Calculated properties

At the r²SCAN level, B6O12TeZn4 (I-43m, no. 217) (remark: signs depend on the cell's orientation) shows an electronic part of the linear electro-optic coefficient r41 of -0.30 pm/V.
At the r²SCAN level, Ag5AuF4 (Cm) shows a mean force-constant self-term for Ag of 100 N/m, a mean force-constant self-term for Au of 120 N/m and a mean force-constant self-term for F of 63 N/m.
At the r²SCAN level, La2O6ScY (P2_1/c, no. 14) shows a mean force-constant self-term for La of 182 N/m, a mean force-constant self-term for Y of 266 N/m, a mean force-constant self-term for Sc of 245 N/m and a mean force-constant self-term for O of 143 N/m.
According to r2SCAN+U, orthorhombic CoO3Tm (for T = 600 K) has a κ_L ∥ a (within one 100 nm grain) of 4.0 W/(m K), a κ_L ∥ b (within one 100 nm grain) of 3.8 W/(m K) and a single-grain lattice thermal conductivity κ_l (c axis, 100 nm grain) of 3.4 W/(m K).
At the r2SCAN + SOC level, p-type conduction in ordered CdTe0.2S0.8 (I-4m2, no. 119) (remark: The undoped crystal's own electrons and holes change the coefficient by 10 μV/K or more up to 10¹⁸ per cm³ at 900 K, and the second set's often at heavier doping and lower temperature too. Those values hang on the gap, and on giving electrons and holes the same relaxation time. r2SCAN usually makes a gap too narrow. HSE06 gives these bands a gap of 1.21 eV) shows a S (300 K, doping 1e+18 cm⁻³) of 496 μV/K, a S (300 K, doping 1e+19 cm⁻³) of 305 μV/K, a S (300 K, doping 1e+20 cm⁻³) of 177 μV/K and a S (300 K, doping 1e+21 cm⁻³) of 67 μV/K.
At the r²SCAN level, GaNZr3 (Cmcm, no. 63) shows a Tc with μ* = 0.10 of 0.91 K and a Tc with μ* = 0.16 of 0.13 K.
At the r2SCAN + SOC level, electrons in Sr2AgAuO4 (C2/m) shows a S (600 K, doping 1e+18 cm⁻³) of -719 μV/K, a S (600 K, doping 1e+19 cm⁻³) of -520 μV/K, a S (600 K, doping 1e+20 cm⁻³) of -323 μV/K and a S (600 K, doping 1e+21 cm⁻³) of -139 μV/K.
At the r2SCAN + SOC level, electrons in the conduction band of BaCaP2Zn (Cmc2_1, no. 36) (remark: The undoped crystal's own electrons and holes change the coefficient by 10 μV/K or more up to 10¹⁸ per cm³ at 900 K, and the second set's often at heavier doping and lower temperature too. Those values hang on the gap, and on giving electrons and holes the same relaxation time. r2SCAN usually makes a gap too narrow. HSE06 gives these bands a gap of 1.18 eV) shows a maximum power factor divided by relaxation time at 600 K with a Seebeck coefficient magnitude of at least 100 μV/K of 11 ×10¹⁰ W/(m K² s) and a maximum power factor divided by relaxation time at 900 K with a Seebeck coefficient magnitude of at least 100 μV/K of 21 ×10¹⁰ W/(m K² s).
At the r2SCAN and r2SCAN+rVV10 level, Ba5CaTe6 (C2/m, no. 12) shows a maximum polar-mode LO frequency ω_LO of 162 cm^-1.
According to r2SCAN+U, F9NiPd2 (P321, no. 150) (remark: has imaginary modes; without LO-TO splitting) has a highest optical phonon frequency at Γ of 602 cm^-1.
According to HSE06, FeO4V (Cmcm, no. 63) has an ε_∞ of 4.74, an optical index n of 2.18, a linear birefringence of 0.056, a R (below E_g) of 0.137 and an electronic polarizability α_e of 9.49 Å³ per formula unit.
At the HSE06 + SOC level, KSe3 (C2, no. 5) shows an intrinsic carrier conc. (T = 600 K) of 1.4e+15 cm⁻³ and an intrinsic carrier conc. (T = 900 K) of 1.2e+17 cm⁻³.